| Formula | Space group | System | Method | ΔE_f [eV per atom] |
|---|---|---|---|---|
| GdCoGa5 | P4/mmm, no. 123 | - | r²SCAN | -0.44 |
| Nb3Ni2Os7 | P4/mmm, no. 123 | - | r²SCAN | -0.14 |
| Pd3Sn7Sb2 | P-3m1 | - | r²SCAN | -0.22 |
| Rb2Au3In | Pmma, no. 51 | - | PBE | -0.33 |
| Li2ZnB2O5 | P1 | - | HSE06 | -2.26 |
| Na2AgCl3 | P-3m1, no. 164 | - | r2SCAN+rVV10 | -1.65 |
| Pt5P2 | C2/c | no spin | PBE | -0.24 |
| Cs4CoO4 | P-42_1c, no. 114 | - | PBE | -1.17 |
| LiSnTe2 | R-3m | - | r²SCAN | -0.56 |
| Na5Mg3Ti2S10 | C2/m, no. 12 | - | PBEsol | -1.28 |
| SiBCP | P3m1, no. 156 | - | PBE | -0.27 |
| RbPd2Ge2 | I4/mmm, no. 139 | - | r²SCAN | -0.36 |